Calculated properties

ordered Mg0.5Zn0.5O in P3m1, +1.5% (0001) biaxial strain by DFT (LDA) => lattice constant a 3.278 Å, lattice constant c 19.90 Å, density 4.365 g/cm³, mean distance to the nearest neighbour 1.961 Å, shortest distance from O to its first shell of neighbours 1.952 Å, longest distance from O to its first shell of neighbours 1.981 Å
ReMoS4 in R3m, at 3 GPa by r²SCAN+D3(BJ) => lattice constant a 3.174 Å, lattice constant c 34.94 Å, density 6.707 g/cm³, mean distance to the nearest neighbour 2.386 Å, shortest distance from S to its first shell of neighbours 2.372 Å, longest distance from S to its first shell of neighbours 2.399 Å